Calculated properties

Task: estimate the rev-vdW-DF2 result for CH₃NH₂(a) → CH₃NH(a) + H(a) on RuAl(110)-Al/Ru (remark: not checked against measurements).
Answer: reaction energy (each species adsorbed separately) -0.19 eV

Task: estimate the r²SCAN+rVV10//rev-vdW-DF2 result for the reaction SiH2Cl2* → SiH2Cl* + Cl* on Si-terminated NbSi2(10-12) precovered with 3.9 N(CH3)2 per nm² (1.53 nm² cell) (remark: not checked against measurements; an adsorbed state may be short-lived; it may split as it lands; the surface itself rearranges).
Answer: reaction energy (each species adsorbed separately) -1.00 eV